InAlSi₂S₆ (space group I4/mcm) | the RPA on formation and cohesion (on r2SCAN's orbitals) | atomisation energy per atom within the random phase approximation (RPA) 3.98 eV/atom
TiMnSi (space group Pnma) | the RPA on formation and cohesion (on r2SCAN's orbitals) | atomisation energy per atom within the random phase approximation (RPA) 4.42 eV/atom
SrZr2As3 (space group P-3m1) | the RPA on formation and cohesion (on r2SCAN's orbitals) | atomisation energy per atom within the random phase approximation (RPA) 4.90 eV/atom
NbCoB (space group P-62m) | the RPA on formation and cohesion (on r2SCAN's orbitals) | atomisation energy per atom within the random phase approximation (RPA) 6.13 eV/atom
YZrNi₂Si₂ (space group Pmn2₁) | the RPA on formation and cohesion (on r2SCAN's orbitals) | atomisation energy per atom within the random phase approximation (RPA) 5.42 eV/atom
Ca₂SnS₄ (space group P-4) | the RPA on formation and cohesion (on r2SCAN's orbitals) | atomisation energy per atom within the random phase approximation (RPA) 4.05 eV/atom
BaMgO₂ (space group P3₁21) | the RPA on formation and cohesion (on r2SCAN's orbitals) | atomisation energy per atom within the random phase approximation (RPA) 4.89 eV/atom | formation energy in the random phase approximation -2.87 eV/atom
P₃O₆F₃ (space group R3m) | the RPA on formation and cohesion (on r2SCAN's orbitals) | atomisation energy per atom within the random phase approximation (RPA) 4.48 eV/atom | formation energy in the random phase approximation -2.24 eV/atom
BaB₃C₂N (space group C2) | the RPA on formation and cohesion (on r2SCAN's orbitals) | atomisation energy per atom within the random phase approximation (RPA) 5.99 eV/atom | formation energy in the random phase approximation -0.63 eV/atom
B4C (space group Cc) | the RPA on formation and cohesion (on r2SCAN's orbitals) | atomisation energy per atom within the random phase approximation (RPA) 6.03 eV/atom | formation energy in the random phase approximation -0.14 eV/atom [expt.: B4C (R-3m): formation enthalpy -71.1 kJ/mol, or -0.147 eV/atom (298.15 K); B4C (rhombohedral, R-3m): cohesive energy 6.36 eV per atom (atomization energy from thermochemical data at 298 K)]
Laves phase Mg₂Cu₃Si | the RPA on formation and cohesion (on r2SCAN's orbitals) | atomisation energy per atom within the random phase approximation (RPA) 3.04 eV/atom | formation energy in the random phase approximation -0.21 eV/atom
Sc3Sn (space group P63/mmc) | the RPA on formation and cohesion (on r2SCAN's orbitals) | atomisation energy per atom within the random phase approximation (RPA) 4.21 eV/atom
Pt₂MnAl (space group I4/mmm) | the RPA on formation and cohesion (on r2SCAN's orbitals) | atomisation energy per atom within the random phase approximation (RPA) 5.06 eV/atom
hexagonal α-Al₂S₃ | the RPA on formation and cohesion (on r2SCAN's orbitals) | atomisation energy per atom within the random phase approximation (RPA) 4.27 eV/atom | formation energy in the random phase approximation -1.34 eV/atom [expt.: cohesive energy 4.59 eV per atom (heats of formation), formation enthalpy -172.9 kcal/mol, or -1.5 eV/atom (298 K, combustion microbomb calorimetry)]
P4S5 (space group P21) | the RPA on formation and cohesion (on r2SCAN's orbitals) | atomisation energy per atom within the random phase approximation (RPA) 3.19 eV/atom | formation energy in the random phase approximation -0.19 eV/atom [expt.: formation enthalpy -72.8 kcal/mol, or -0.351 eV/atom (298 K)]
Zr₃Nb₂Sn₂Si (space group Fmm2) | the RPA on formation and cohesion (on r2SCAN's orbitals) | atomisation energy per atom within the random phase approximation (RPA) 5.97 eV/atom
TiTaO₃F₃ (space group R3) | the RPA on formation and cohesion (on r2SCAN's orbitals) | atomisation energy per atom within the random phase approximation (RPA) 6.01 eV/atom
Ni₅AlP (space group P4/mmm) | the RPA on formation and cohesion (on r2SCAN's orbitals) | atomisation energy per atom within the random phase approximation (RPA) 4.43 eV/atom | formation energy in the random phase approximation -0.45 eV/atom
Co₂IrB (space group Pnma) | the RPA on formation and cohesion (on r2SCAN's orbitals) | atomisation energy per atom within the random phase approximation (RPA) 5.42 eV/atom
CoGa₄Al (space group I4/mcm) | the RPA on formation and cohesion (on r2SCAN's orbitals) | atomisation energy per atom within the random phase approximation (RPA) 3.24 eV/atom
Cu₂Au₅Al (space group Pbam) | the RPA on formation and cohesion (on r2SCAN's orbitals) | atomisation energy per atom within the random phase approximation (RPA) 3.43 eV/atom | formation energy in the random phase approximation -0.16 eV/atom
InBi (space group P4/nmm) | the RPA on formation and cohesion (on r2SCAN's orbitals) | atomisation energy per atom within the random phase approximation (RPA) 2.49 eV/atom | formation energy in the random phase approximation 0.01 eV/atom
Pd₃Te₂ (space group P2₁/m) | the RPA on formation and cohesion (on r2SCAN's orbitals) | atomisation energy per atom within the random phase approximation (RPA) 3.33 eV/atom | formation energy in the random phase approximation -0.30 eV/atom
CoPt₂ (space group I4₁/amd) | the RPA on formation and cohesion (on r2SCAN's orbitals) | atomisation energy per atom within the random phase approximation (RPA) 5.28 eV/atom
kappa-Al₂O₃ | the RPA on formation and cohesion (on r2SCAN's orbitals) | atomisation energy per atom within the random phase approximation (RPA) 6.15 eV/atom | formation energy in the random phase approximation -3.38 eV/atom [expt.: formation enthalpy -397 kcal/mol (κ, 298 K); Al2O3 (phase not stated): cohesive energy 6.386 eV per atom (heats of formation)]
In₁₀SnS₁₄ (space group Pm) | the RPA on formation and cohesion (on r2SCAN's orbitals) | atomisation energy per atom within the random phase approximation (RPA) 3.34 eV/atom
YMgIr (space group Pnma) | the RPA on formation and cohesion (on r2SCAN's orbitals) | atomisation energy per atom within the random phase approximation (RPA) 4.98 eV/atom | formation energy in the random phase approximation -0.69 eV/atom
InMo₃F₁₂ (space group R-3) | the RPA on formation and cohesion (on r2SCAN's orbitals) | atomisation energy per atom within the random phase approximation (RPA) 4.30 eV/atom
D024 ZrPt₃ | the RPA on formation and cohesion (on r2SCAN's orbitals) | atomisation energy per atom within the random phase approximation (RPA) 6.78 eV/atom
C₃HBN (space group P-3m1) | the RPA on formation and cohesion (on r2SCAN's orbitals) | atomisation energy per atom within the random phase approximation (RPA) 6.14 eV/atom | formation energy in the random phase approximation -0.47 eV/atom
Rh₂FeAl (space group P4/mmm) | the RPA on formation and cohesion (on r2SCAN's orbitals) | atomisation energy per atom within the random phase approximation (RPA) 5.34 eV/atom | formation energy in the random phase approximation -0.66 eV/atom
BeSiAsP (space group Cc) | the RPA on formation and cohesion (on r2SCAN's orbitals) | atomisation energy per atom within the random phase approximation (RPA) 3.85 eV/atom